crystal  symmetry  case  functional  substitution energy [eV]
BaMnAl3  Pm-3m  K substituting for Ba, 1 in 8  GGA-PBEsol  1.57